DFT results

[DD-PBE0 on HSE06 geometries] wurtzite aluminum nitride, Hf substituting for Al next to Si substituting for Al, charge -1, spin 1/2, about Cs symmetry, nucleus: Al with 4 N at 1.88 to 1.90 Å, 5.29 Å from the atom with the most spin, mean of 2 alike: ²⁷Al quadrupolar coupling constant = 1.72 MHz, atomic spin population (Voronoi partitioning) = 0.004 electrons